DFT results

orthorhombic HfNb₂TiO₈ [Cmm2, orthorhombic], (010) in-plane biaxial strain of +1.5%; LAK (remark: doubtful: the average over energy may be far from the value at the Fermi level itself, and can even change the other way); D(E) averaged from about 0.4 eV below to about 0.4 eV above EF: 0.371 states/eV per atom
hexagonal tungsten mononitride (WN) [P6₃mc, hexagonal], initialized in the P63mc phase; RPBE; D(E) averaged from about 0.4 eV below to about 0.4 eV above EF: 0.385 states/eV per atom